DFT results

compound, space group, theory, lowest zone-center optical phonon frequency (negative if imaginary) [cm^-1]
AgAuCd2Sb2, R3m, MACE-MPA-0 (machine-learned potential), 20.61